Simulation summary

Compound	Case	Functional	Remark	Result
bare, unpassivated NiSi(010) (space group No. 62, Pnma setting, b shortest)	surface Ni atom (bonded to 4 Si, and to Cl of the adsorbate; 0.1 Å above the adsorbate-free surface's top heavy atom) beside reacted Si2Cl6 (split into Cl4Si2 (on Ni and Si) and 2 × Cl (on Si)), adsorbate coverage of 0.89 per nm²	PBEsol ΔSCF on r2SCAN+rVV10 geometries	its lab check passed, but had no case like this; the thin slab distorts; the surface is metastable, as it has a lower form; its calibration, in a metal, may not carry over; other products may be lower	EB(Ni 2p3/2) (EF = 0, calibrated to one experimental line) 852.80 eV
bare NiAl(110)	surface Ni atom (bonded to 6 Al and 4 Ni, and to O of the adsorbate; 0.1 Å below the adsorbate-free surface's top heavy atom) beside adsorbed atomic O, coverage 1.08 per nm²	r2SCAN ΔSCF on r2SCAN+rVV10 geometries	its lab check passed, but had no case like this	EB(Ni 2p3/2) (EF = 0, calibrated to one experimental line) 852.45 eV; Ni 2p3/2 relative binding energy (substrate line set to zero) -0.42 eV; Ni 2p3/2 XPS shift due to initial-state effects, measured from the substrate's own peak -0.13 eV; Ni 2p3/2 final-state shift vs. the substrate line -0.29 eV